Computed values

| crystal | symmetry | case | functional | theoretical band gap [eV] |
|---|---|---|---|---|
| InSiS3 | P-31m | +3% uniaxial strain along [1-100] | DD-r²SCANH | 2.5 |